FeB2 (Pmmn)
functional: r2SCAN
CIE L*: 70
redness (a*): 4
yellowness (b*): -3
metric chroma C*ab: 5

AgCuTiSe3 (P21/m)
functional: r2SCAN
energy separation between the two highest valence bands: 0.21 eV

ZrP (Fm-3m)
functional: r2SCAN
elastic tensor component C11: 344 GPa
elastic tensor component C12: 41.4 GPa
elastic tensor component C44: 55.3 GPa

Cu2Se3O6 (P-1)
functional: r²SCAN+rVV10
hole mass mh at 3° off the b-axis: 3.1 m_e
hole effective mass at 2 degrees from the direction perpendicular to the bc plane: 6.6 m_e
mh* (3° from c*): 44 m_e

SmCoGa5 (P4/mmm)
functional: r2SCAN
remark: metallic, and in good metals electrons carry most of the heat
Pugh's ductility index (B/G): 1.53
longitudinal speed of sound: 4.80 km s⁻¹
speed of sound (transverse waves): 2.84 km s⁻¹
mean acoustic wave velocity: 3.14 km s⁻¹
Debye characteristic temperature: 361 K
minimum phonon thermal conductivity: 0.87 W/(m·K)

Co2Ni2Pt (C2/m)
functional: r2SCAN
free-carrier plasma frequency: 6.03 eV
Fermi velocity vF (rms): 4.11 ×10⁵ m/s
resistivity–mean free path product (ρλ): 7.50 ×10⁻¹⁶ Ω m²
minimum plasma frequency: 5.88 eV
largest principal plasma frequency: 6.18 eV
ρ × λ (best axis): 7.10 ×10⁻¹⁶ Ω m²

NaYb(CO3)F2 (Pnma)
functional: r²SCAN shifted to the HSE06 gap
photon energy at which the direct absorption coefficient reaches 1 μm⁻¹: 4.22 eV
calculated onset–gap separation (E_onset − E_gap): 0.01 eV
photon energy at which the direct absorption coefficient reaches 10 μm⁻¹: 4.25 eV
α_direct at λ = 589 nm: 0.00 per μm
limiting efficiency of a 0.5-micrometre-thick solar cell based on the direct absorption spectrum: 0.0 %

ErCuSn (P63/mmc)
functional: r2SCAN
NN Cu–Sn separation: 2.57 Å
NN Er–Cu separation: 3.16 Å

Tm2CdGe2 (P4/mbm)
functional: r2SCAN
absorptive part of the interband relative permittivity at 3 eV: 20
absorptive part of the interband relative permittivity at 5 eV: 8.9

NaRaScSi2O7 (P21/m)
functional: r2SCAN
mean atomic volume: 14 Å3/atom

Nb2WSeS5 (Cm)
functional: r²SCAN+rVV10
ρλ along the worst axis: 814 ×10⁻¹⁶ Ω m²

AgCuIn2Se4 (I-4)
functional: r²SCAN+rVV10
NN Cu–Se separation: 2.41 Å
NN In–Se separation: 2.60 Å
NN Ag–Se separation: 2.62 Å

Y2RuPtAl4 (Amm2)
functional: r2SCAN
absorptive part of the interband relative permittivity at 0.5 eV: 72
absorptive part of the interband relative permittivity at 0.75 eV: 40
absorptive part of the interband relative permittivity at 1 eV: 33
absorptive part of the interband relative permittivity at 1.25 eV: 20
absorptive part of the interband relative permittivity at 1.5 eV: 18
absorptive part of the interband relative permittivity at 2 eV: 17

Ca2BeSi2O7 (P-421m)
functional: r2SCAN
CBM effective mass: 0.53 m_e

Hf2ZrAl2 (P4/mbm)
functional: r2SCAN
DOS at the Fermi level (SOC included): 0.93 per eV per atom
atomisation energy per atom including spin-orbit effects: 5.34 eV per atom

La3BiAsO (P21/m)
functional: r²SCAN+rVV10
NN La–O separation: 2.34 Å
NN La–As separation: 3.00 Å
NN La–Bi separation: 3.30 Å

Mg4Ag5Al (P4/mmm)
functional: r2SCAN
modulus of elasticity in shear: 32.3 GPa
E-modulus: 85.0 GPa
Poisson's ratio: 0.32
D_calc: 6.26 g cm⁻³
K: 76.9 GPa
universal anisotropy index (5G_V/GR + KV/KR − 6): 3.3

Ta7Al6 (R-3m)
functional: r2SCAN
elastic tensor component C11: 330 GPa
elastic tensor component C12: 106 GPa
elastic tensor component C13: 104 GPa
elastic tensor component C33: 305 GPa
elastic tensor component C44: 85.3 GPa
elastic tensor component C14: 10.1 GPa

CuAu2Br6 (P21/c)
functional: r²SCAN+rVV10
formation energy: -0.2 eV per atom

Cs4CuAuP2 (C2/m)
functional: r²SCAN+rVV10
NN Cu–P separation: 2.22 Å
NN Au–P separation: 2.40 Å
NN Cs–Au separation: 3.59 Å

TlAuSnS3 (P21/m)
functional: r²SCAN with spin–orbit coupling
valence-band spin-splitting energy: 0.00 meV
α (VB spin splitting): 0.00 eV Å
spin-splitting energy ΔE (CB): 0.00 meV
conduction band spin splitting parameter αc: 0.00 eV Å

CeS3 (P21/m)
functional: r²SCAN+rVV10 shifted to the HSE06 gap
n∞: 2.79
ε_inf: 7.77
index of refraction at 589 nm: 3.50
long-wavelength birefringence: 0.256
birefringence (λ = 589 nm): 0.626
photon energy at which the direct absorption coefficient reaches 1 μm⁻¹: 1.76 eV

Ca2Co2As2N (C2/m)
functional: r2SCAN
remark: metallic, and in good metals electrons carry most of the heat
Pugh's ductility index (B/G): 1.76
longitudinal speed of sound: 5.01 km s⁻¹
speed of sound (transverse waves): 2.85 km s⁻¹
mean acoustic wave velocity: 3.17 km s⁻¹
Debye characteristic temperature: 367 K
minimum phonon thermal conductivity: 0.91 W/(m·K)

Ni4Pt5 (P1)
functional: r2SCAN
n(Ni 3d) per atom summed over filled states: 8.7
barycentre of the filled part of the Ni 3d band referenced to the Fermi energy: -2.23 eV
n(Pt 5d) per atom summed over filled states: 9.0
barycentre of the filled part of the Pt 5d band referenced to the Fermi energy: -3.69 eV